r2SCAN run on β-Ga2O3 in C2/m, vacancy of Ga next to interstitial H, charge -1, at a 4-fold site of Ga, Cs symmetry finished: bond length H-O (at the defect) = 0.975 Å, distance H···O (to the nearest acceptor that the defect's H faces) = 2.164 Å, net spin moment = 1 μB